Calculated properties

ordered KGeCl1.5Br1.5 (P-4m2, no. 115) by PET-OMAD-S (machine-learned potential) => lowest optical phonon frequency at Γ (imaginary shown as negative) -118.2 cm-1
yttrium scandium gallium nitride YScGa6N8 (C2/m, no. 12) by SevenNet-0 (machine-learned potential) => lowest optical phonon frequency at Γ (imaginary shown as negative) -174.6 cm-1